DFT results

At the r2SCAN on HSE06 geometries level, the Si(Hf)–Oᵢ center in hafnium oxide (Pca2₁, No. 29) (charge +1, spin 1/2, about C1 symmetry, nucleus: Hf with 8 O at 2.03 to 2.87 Å, 2.87 Å from the atom with the most spin) (remark: the electron may be partly the host's own; the isotropic part lacks core polarization) shows a ¹⁷⁷Hf Fermi contact hyperfine interaction of -2.04 MHz and a ¹⁷⁷Hf anisotropic hyperfine parameter b (A∥ = a + 2b) of 0.95 MHz.